Calculated properties

We ran r²SCAN+rVV10 on hexagonal LaBr₂F [P6₃/mmc] and found that its energy above hull is 3 meV/atom, its cohesive energy is 5.08 eV/atom and its density is 4.94 g/cm³.
When Ba3Ru4Ga4 [I-43m] is calculated with DFT (r2SCAN), the reflectance (450 nm) is 45 %, the reflectance (550 nm) is 41 %, the reflectance (633 nm) is 52 % and the reflectance (650 nm) is 54 %.
We ran DFT (r2SCAN) on orthorhombic Mg₄In₅Bi [Pmmm] and found that its absorption of a small sphere in water (400 to 700 nm) is 5.3 μm²/μm³ and its absorption of a small sphere in water (700 to 1350 nm) is 1.6 μm²/μm³.
We ran DFT (r2SCAN) on rhombohedral Y₂NiIr₃ [R3̄m] and found that its permittivity at 633 nm (ε1) is -7.8 and its permittivity at 633 nm (ε2) is 22.
When hexagonal LaFe₂Al₃ [P6/mmm] is calculated with DFT (r2SCAN), the magnetic moment is 0.92 μB per atom.
When orthorhombic Ba₂BiSnTe₅ [Cmc2₁] is calculated with r²SCAN+rVV10, the band centre from the Fermi level (filled shells, Sn 5s) is -7.56 eV, the electrons per atom (filled shells, Sn 5p) is 2.2, the electrons per atom (filled shells, Te 5s) is 1.8, the band centre from the Fermi level (filled shells, Te 5s) is -11.33 eV, the electrons per atom (filled shells, Te 5p) is 4.8 and the band centre from the Fermi level (filled shells, Te 5p) is -2.78 eV.
When orthorhombic Tl₂PtF₅ [Immm] is calculated with r²SCAN shifted to the HSE06 gap, the refractive index at 589 nm (along a) is 3.79, the refractive index at 589 nm (along b) is 1.83 and the refractive index at 589 nm (along c) is 1.93.
When monoclinic K₂Cd₂PuTe₄ [C2/m] is calculated with r²SCAN+rVV10, the nearest neighbours (Cd–Te) is 2.80 Å, the nearest neighbours (Pu–Te) is 3.20 Å and the nearest neighbours (K–Te) is 3.62 Å.
When Mg2Ni3Zn [P63/mmc] is calculated with DFT (r2SCAN), the shear modulus is 50.0 GPa, the Young's modulus is 132 GPa, the Poisson ratio is 0.32, the density is 5.99 g/cm³, the hydrostatic bulk modulus is 122 GPa and the universal anisotropy index is 0.05.
We ran r²SCAN+rVV10 on monoclinic Tl₃Ac₂PuSe₆ [C2/m] and found that its energy above hull is 26 meV/atom, its cohesive energy is 4.44 eV/atom and its density is 7.60 g/cm³.
We ran DFT (r2SCAN) on rhombohedral Hf₃Fe₈Ge [R3m] and found that its states at Fermi level with spin-orbit coupling is 0.41 per eV per atom.
We ran DFT (r2SCAN) on rhombohedral Ni₂Bi₃ [R3̄c] and found that its shear modulus is 34.8 GPa, its Young's modulus is 91.6 GPa, its Poisson ratio is 0.32, its density is 11.2 g/cm³, its hydrostatic bulk modulus is 83.1 GPa and its universal anisotropy index is 0.14.